When the band of the scissor of CH2 bonded to Al and C (2 modes per cell) at the reacting site after the step O-H* + AlEt3 → O-AlEt2* + C2H6 on hydroxylated m-HfO2(-111) surface (OH coverage: 2.3 nm⁻² terminal, 2.3 nm⁻² bridging) (lateral cell size 1.3 nm²) is calculated with r2SCAN+rVV10 (remark: not checked against measurements; the product may have lower forms), the infrared intensity I_⊥ (per cell, field perpendicular to the surface plane) is 4.8 km/mol.
When the reaction O-H* + ZnEt2 → O-ZnEt* + C2H6 (first ligand exchange) on hydroxylated ZrO2(001) of the monoclinic phase, with 7.5 bridging OH groups per nm² (periodic cell with a 1.07 nm² cross section) is calculated with transition-state theory on rev-vdW-DF2//r2SCAN+rVV10 (remark: r2SCAN+rVV10 missed its lab check on barriers), the log10(k_f/s⁻¹) at 100 °C starting from the adsorbed pre-reaction complex is 6.8, the log10(k_f/s⁻¹) at 200 °C starting from the adsorbed pre-reaction complex is 8.0, the log10(k_f/s⁻¹) at 300 °C starting from the adsorbed pre-reaction complex is 8.8 and the log10(k_f/s⁻¹) at 400 °C starting from the adsorbed pre-reaction complex is 9.3.